formula & space group & system & theory & remark & result \\
\hline
zincite (zinc oxide) & - & native O interstitial, charge +1, spin 1/2, about C1 symmetry, nucleus: Zn with 4 O at 1.91 to 2.07 Å, 2.07 Å from the atom with the most spin & HSE06 & the isotropic part lacks core polarization & isotropic part of the zinc-67 hyperfine coupling -8.83 MHz; b(⁶⁷Zn) (hyperfine convention A∥ = a + 2b) 2.25 MHz \\
Mo at an Ta site in a-Ta$_{36}$Si$_{14}$N$_{50}$ & - & mean over sites & r2SCAN & not checked against measurements; a learned potential made the glass; the electronic state varies in some hops; only 1 site gave a value; sites were chosen for an easy hop of the host's atom & hopping barrier to a neighbouring vacant Ta site 1.18 eV; relative activation energy for vacancy hopping vs Ta (barrier difference less binding) 1.00 eV \\
NF$_{3}$ on an initially clean (100) surface of Si$_{0.5}$Ge$_{0.5}$ with tilted (buckled) dimers in a p(2×2) arrangement & - & coverage 0.82 per nm², intact & HSE06-D3//r2SCAN+rVV10 & the same calculation in r2SCAN+rVV10 missed its lab check; one random arrangement of the alloy; at best metastable, as a reacted form is lower in r2SCAN+rVV10 & adsorption energy, defined as E(adsorbate/surface) − E(surface) − E(free adsorbate) -0.17 eV \\
non-polar orthorhombic (Pbcn) Hf0.5Zr0.5O2 with Lu on 12.5% of the cation sites and Ta on 12.5% of the cation sites & - & stress-free, one quasi-random Hf12Zr12Lu4Ta4O64 cell & PBEsol & not checked against measurements & shortest cell edge in the pseudocubic setting 4.938 Å; intermediate axis length of the pseudocubic unit cell 5.211 Å; longest pseudocubic lattice parameter 5.717 Å \\
R3m-structured InGaZnO$_{4}$ with 7.7×10²⁰ Zr atoms per cubic centimeter in place of 6.25% of its In atoms & - & crystal with Ga and Zn in separate layers, periodic array of neutral dopants, at the undoped r2SCAN lattice, site symmetry 3m & r2SCAN & not checked against measurements & average bond length around Zr 2.143 Å; minimum nearest-neighbour distance of Zr 2.109 Å; longest Zr nearest-neighbor bond length 2.176 Å; shift of Zr away from its nominal lattice site 0.24 Å; average distance from the original host atom to its nearest neighbors before substitution 2.188 Å \\
gas-phase ion-pair formation e⁻ + InMe(OiPr) → InMe⁻ + OiPr⁺ (rearranged) + e⁻ & - & - & ωB97M-V//ωB97X-D3(BJ) & not checked against measurements & thermochemical threshold at 0 K 7.35 eV \\
one Se atom on free-standing monolayer 1H-WS2 with one S vacancy in the upper face & - & - & rev-vdW-DF2 on r2SCAN+rVV10 geometries & r2SCAN+rVV10 missed the one such barrier measured; bonds of the sheet break open; the guest pulls one of the sheet's atoms from its place; the atom probably desorbs more easily than it passes; partly strain, at r2SCAN+rVV10's lattice constant & barrier to pass through the sheet from where it lands (from above) 8.13 eV; barrier to pass through the sheet from where it lands (from below) 4.35 eV \\
β-Si3N4(0001) with 6.0 NH2 and 6.0 NH per nm² & - & band of the rock of CH3 bonded to Si (the highest in wavenumber of 3 such; 2 modes per cell) at the reacting site after the step N-H* + SiMe3Cl → N-SiMe2Cl* + CH4, 1.5 nm² cell & rev-vdW-DF2 & such values missed their lab check in r2SCAN+rVV10; the product may have lower forms & intensity-weighted average harmonic wavenumber 825 1/cm \\
the gas-phase reaction Al(CH3CH(CH2)CH3)2(Me-amd) → Al(CH3CH(CH2)CH3)(Me-amd)(CH3) + CH3CHCH2 & - & Me-amd: N,N'-dimethylacetamidinate & PBE0-D3(BJ) & the same calculation in ωB97M-V missed its lab check on main-group barriers & Eyring activation enthalpy at 298 K (single step) 215.6 kJ mol⁻¹; entropy of activation at 298 K and 1 bar for a single step -8 J/(mol K) \\
cluster of 5 Cu atoms on the clean W termination of WC(0001) & - & unreacted with the surface & r2SCAN+rVV10 & this method missed its lab check & energy of the heaped or upright form less the flat-lying form 1.01 eV \\
Mo$_{5}$Ge$_{3}$ & I4/mcm, No. 140 & r2SCAN structure & PBEsol & - & product of bulk resistivity and electron mean free path for current along a, with constant mean free path 18.2 ×10⁻¹⁶ Ω m²; (ρ₀λ)_c, constant mean free path 14.2 ×10⁻¹⁶ Ω m²; ρλ product (constant mean free path, from the direction-averaged conductivity) 16.6 ×10⁻¹⁶ Ω m² \\
CH$_{3}$(ads) on NiAl(110) with Al/Ni termination & - & - & rev-vdW-DF2 & this method missed its lab check on binding energies & harmonic free energy of adsorption at 10 Pa and 200 °C -0.46 eV; harmonic free energy of adsorption at 10 Pa and 300 °C -0.21 eV; harmonic free energy of adsorption at 10 Pa and 400 °C 0.03 eV \\
the gas-phase reaction WCl3(OH)3 → WCl2(OH)3 + Cl & - & - & PBE0-D3(BJ) & - & interatomic distance from tungsten to the chlorine atom of the leaving ligand in the reactant 2.388 Å; total Mayer-Wiberg bond order to the leaving ligand 0.73; relaxed bond force constant k$_{relaxed}$ for the bond that dissociates 146 N/m; sum of Bader atomic charges over the leaving ligand in the reactant -0.58 e; electronic dissociation energy to frozen fragments 329 kJ mol⁻¹ \\
added sodium atom in amorphous SiO$_{2}$ of normal density made by bond switching & - & mean over cells' lowest sites & r2SCAN & not checked against measurements; the glass is a bond-switching model; charge or spin leaves the guest in some cells & trap level E$_{t}$ − E$_{v}$ (0/+) 5.80 eV \\
elementary step CH$_{3}$I* → CH$_{3}$* + I* at the Al/Co-terminated (110) surface of CoAl & - & - & optB88-vdW//rev-vdW-DF2 & not checked against measurements & reaction energy at infinite separation of the adsorbed species -1.59 eV \\
Al$_{3}$Ir & P6$_{3}$/mmc, No. 194 & random vacancies on the Ir sublattice, 6.2 per 100 lattice sites, or 25% of the Ir sites & PBEsol & the perfect host distorts too; many defects may have changed form on relaxing & typical d$_{NN}$(Ir–Ir) 4.13 Å; typical distance d(Ir–Al) to the closest Al atom 2.47 Å; typical d$_{NN}$(Al–Al) 2.65 Å \\